## CuSnO2 (P4mm)
r2SCAN+rVV10 results
near-Fermi-level density of states (DOS, window half-width ≈ 0.2 eV): 0.272 states/eV per atom
mean Fermi speed: 4.622 10⁵ m/s

## rock-salt ScBi
r²SCAN results
near-Fermi-level density of states (DOS, window half-width ≈ 0.2 eV): 0.154 states/eV per atom
mean Fermi speed: 6.259 10⁵ m/s

## cubic LuMg$_3$ (Pm$\bar{3}$m, cubic)
WC results
near-Fermi-level density of states (DOS, window half-width ≈ 0.2 eV): 0.798 states/eV per atom
mean Fermi speed: 5.240 10⁵ m/s

## rock-salt TaC
LDA results
near-Fermi-level density of states (DOS, window half-width ≈ 0.2 eV): 0.315 states/eV per atom
mean Fermi speed: 9.533 10⁵ m/s